Calculations on RbCrHfF7 (space group Cmcm) with r2SCAN+U yield a density of 4.91 g/cm³ and an energy above competing phases of 19 meV/atom.
With DD-r2SCANH with spin-orbit coupling, we obtain for NaBiO<sub>2</sub> (space group C2/c) a theoretical band gap of 2.80 eV.
With r2SCAN, we obtain for KPt<sub>4</sub>P (space group C2/m) a volume of 20.3 Å³ per atom.
Calculations on MgSnSe<sub>3</sub> (space group P4<sub>2</sub>/mnm) with r2SCAN+rVV10 yield a formation energy of -0.78 eV per atom.
Calculations on Li<sub>2</sub>Yb<sub>3</sub>MgSn<sub>3</sub> (space group P-6m2) with r2SCAN yield a shear modulus of 35.1 GPa and a Young's modulus of 83.3 GPa.
With HSE06, we obtain for Ba<sub>2</sub>ClF<sub>3</sub> (space group P4mm) a theoretical least direct gap of 7.29 eV.
With HSE06, we obtain for Na6(SO4)2ClF (space group Fm-3m) a theoretical least direct gap of 6.63 eV, a density of 2.48 g/cm³ and an energy above competing phases of -11 meV/atom. Experiment gives Na6(SO4)2ClF (Fm-3m) a density of 2.5 g/cm³ (sulphohalite).
With PBE0, we obtain for Si<sub>2</sub>O<sub>3</sub>(OH)<sub>2</sub>·2H<sub>2</sub>O (space group Cc) a band gap by PBE0 of 8.21 eV.
With PBE, we obtain for CePt2Be4 (space group P42/mnm) a volume of 13.8 Å³ per atom.
With mTASK, we obtain for ordered SrBeSb<sub>0.5</sub>As<sub>1.5</sub> (space group Imm2) a theoretical excess of the least direct gap over the band gap in mTASK of 0.03 eV.
With rev-vdW-DF2, we obtain for GeAsF7 (space group P1) a theoretical least direct gap of 4.80 eV.
Calculations on Ti4TaP5 (space group P-6m2) with r2SCAN yield a density of 5.63 g/cm³, an energy above competing phases of 6 meV/atom, a cohesive energy of 5.61 eV/atom and a states at Fermi level of 0.33 per eV per atom.
With r2SCAN, we obtain for FeSeI (space group I2<sub>1</sub>2<sub>1</sub>2<sub>1</sub>) a volume of 32.8 Å³ per atom.
Calculations on Na<sub>3</sub>TaTe<sub>4</sub> (space group P-43m) with r2SCAN yield a density of 2.92 g/cm³, an energy above competing phases of 41 meV/atom and a cohesive energy of 3.29 eV/atom.
Calculations on Sr2Ca5N10 (space group C2/m) (no spin) with r2SCAN yield a formation energy of -0.68 eV per atom.
With r2SCAN+U, we obtain for Sr2NiTeO6 (space group Fm-3m) a formation energy of -2.22 eV per atom.